Computed values

1. Cr₂SbTe₆ (P3̄1m), (112̄0) surface plane, 10.5 Å thick film: HSE06 (remark: not the ground state) N(E) within ~0.2 eV of EF 0.406 states/eV per atom, DOS spin polarization near EF 15.87 %, max. atomic spin moment ms 3.182 μ_B
2. AgCuPt₃W (I4/mmm): r2SCAN N(E) within ~0.4 eV of EF 0.595 states/eV per atom, WPt₃Cu₂–WPt₃Ag₂ mixing energy (P4/mmm endmembers as reference) 34.78 meV atom⁻¹
3. Al₃Zr₁₂Hf (P4/mmm), neutral zirconium vacancy (site 5 of 5), 32 atoms per supercell: r2SCAN N(E) within ~0.4 eV of EF 1.024 states/eV per atom
4. Al₄Cu₃Ru (P4/mmm), substitutional indium on the aluminum site, 1 in every 16 substituted: HSE06 substitution energy E_sub 1.13 eV
5. CoZrMg (Cmcm), neutral magnesium on the cobalt site, 36 atoms per supercell: PBEsol average outward displacement of the defect's nearest neighbors 0.126 angstrom, largest displacement of a host atom 0.224 angstrom
6. Pd₃Fe₂Ni₂ (Cm): PBEsol+DMFT long-time d-shell moment in the paramagnet (maximum over sites) 2.695 μ_B, maximum short-time (τ = 0) d-shell moment 2.871 μ_B
7. LaN2 (C2/c): MACE-MPA-0 (machine-learned potential) Voigt–Reuss–Hill shear modulus 30.27 GPa, E_Hill 78.30 GPa, isotropic Poisson ratio (VRH) 0.293, longitudinal sound velocity vl (polycrystalline) 4.204 km/s, polycrystalline transverse sound velocity 2.273 km/s, elastic Debye temperature θD 301.2 K
8. Pd₂GeSi (P2₁): PBEsol volume 14.9 Å3/atom
9. Zn₄MgO₅ (Immm): TASK (remark: doubtful) hole effective mass mh* harmonically averaged over directions 1.055 m_e
10. AlAgSiTe₂Se₂ (C2): PBEsol E_f -0.33 eV/atom
11. Ca2PtAu (P4/mmm), (110) surface, 7.4 Å film: r2SCAN (remark: doubtful) N(E) within ~0.2 eV of EF 0.315 states/eV per atom
12. Ir₃Sc₂Y (P4/mmm), (110) surface plane, 4.6 Å thick film: LDA (remark: doubtful: it includes the strain energy of another functional's geometry) E_surf 1.84 J/m^2
13. Sc4Ag2HgAl (C2/m): r²SCAN+D3(BJ) N(E) within ~0.4 eV of EF 0.759 states/eV per atom
14. Y3Cu2Zn4, (001) film, about 8 Å thick (on the ordered crystal's own axes): HSE06 vacuum work function 3.53 eV
15. Ta2Mn3Ge (P63/mmc), neutral Ge vacancy, 36-atom cell: HSE06 N(E) within ~0.4 eV of EF 0.498 states/eV per atom, DOS spin polarization near EF 0.83 %, M_tot per cell 39.7 μ_B, max. atomic spin moment ms 3.458 μ_B
16. Eu₂PBr (R3̄m), (112̄0) surface plane, 4.2 Å thick film: HSE06 net spin moment 3.50 Bohr magnetons per atom
17. GaAl₃N₄ (P3m1), neutral aluminum vacancy (site 3 of 3), 32 atoms per supercell: r2SCAN M_tot per cell 3.001 μ_B, max. atomic spin moment ms 0.559 μ_B
18. hcp Al (P6₃/mmc), substitutional zinc, 1 in every 48 substituted: r²SCAN+SOC (remark: doubtful) substitution energy E_sub 0.14 eV
19. Ba2As (Pnma), Si substituting for As, 1 in 8: PBEsol substitution energy E_sub 1.48 eV
20. Cu₅CoTi₆ (Cmm2), (010) surface plane, 6.5 Å thick film: PBEsol N(E) within ~0.2 eV of EF 0.862 states/eV per atom
21. GaSr₂SbP (P2₁/m): HSE06 N(E) within ~0.2 eV of EF 0.328 states/eV per atom
22. alpha-PbO₂ (Pbcn), substitutional germanium on the lead site, 1 in every 8 substituted: HSE06 calculated largest spacing between adjacent energy levels near the Fermi level 0.331 eV, calculated energy gap between occupied and unoccupied states 0.331 eV [experimental value: undoped PbO2 (β, P42/mnm): optical gap = 1.7 eV]
23. AlCu₇Ni₆ (Amm2): r²SCAN+rVV10 N(E) within ~0.4 eV of EF 0.792 states/eV per atom, DOS spin polarization near EF -40.07 %, max. atomic spin moment ms 0.571 μ_B
24. SnSrS₂ (Pmn2₁), (100) surface plane, 8.3 Å thick film: PBEsol E_surf 0.50 J/m^2
25. ScCaSb (I4/mmm), neutral scandium vacancy, relative to the pure elements, supercell of 30 atoms: optB86b-vdW (remark: doubtful: it includes the strain energy of another functional's geometry) energy of formation 0.71 eV
26. MgNaRbO₂, (001)-oriented film, ~9 Å thick, indexed on the ordered crystal's axes, outermost Rb replaced by K: HSEsol+SOC electron affinity (EA) 1.43 eV
27. Zr₇Hf₂ (P6̄2m): PET-OMat-S (machine-learned potential) C44 19.91 GPa, isotropic Poisson ratio (VRH) 0.347, longitudinal sound velocity vl (polycrystalline) 4.079 km/s, polycrystalline transverse sound velocity 1.974 km/s, elastic Debye temperature θD 231.8 K
28. AlK₂F₆ (P3̄m1): HISS (remark: doubtful: a missing or small moment may come from starting with too little spin, or none) N(E) within ~0.2 eV of EF 1.020 states/eV per atom
29. Mg5Ag4Cu (P4/mmm), Zn substituting for Ag (8-fold site), 1 in 16: r2SCAN substitution energy E_sub 0.24 eV
30. InCuO₃ (R3m), (112̄0) surface plane, 6.8 Å thick film: r2SCAN ionization potential 5.97 eV
31. Al₃Zn₄MgCa₂ (P4̄m2), neutral zinc on the aluminum site (5-fold site), relative to the pure elements, supercell of 30 atoms: rev-vdW-DF2 (remark: doubtful: it includes the strain energy of another functional's geometry) energy of formation 0.06 eV
32. pyrite-type LiO₂, (001) surface plane, 7.2 Å thick film: r²SCAN+D4 N(E) within ~0.2 eV of EF 0.926 states/eV per atom